Calculated properties

GGA-PBEsol gives the N_Ge defect in Si₄GeC₃ (P4̄3m) (1/4 substitution) (remark: doubtful: it includes the strain energy of another functional's geometry) a substitution energy of -4.95 eV.